Computed values

Ta2O5 (tantalum pentoxide) (space group Pmm2), (001) plane strained biaxially by +2% / PBE / electron band mass: 0.56 m_0
CsRbAgAsCl6 (space group F-43m) / LDA / electron band mass: 0.32 m_0
WSSe (space group P-6m2), (0001) plane strained biaxially by -1% / SCAN (remark: doubtful) / electron band mass: 0.44 m_0
rock-salt sodium bromide (space group Fm-3m) / GLLB-SC / electron band mass: 0.37 m_0
Rb2S3 (space group Cmc21) / PBE / electron band mass: 0.61 m_0
SrIn2Se4 (space group Cccm) / vdW-DF-cx / electron band mass: 0.20 m_0
In3BP4 (space group P-43m) / PBEsol+D3(BJ) / electron band mass: 0.27 m_0
Pb2SnI6 (space group P3m1), (0001) plane strained biaxially by +4.5% / rev-vdW-DF2 / electron band mass: 0.40 m_0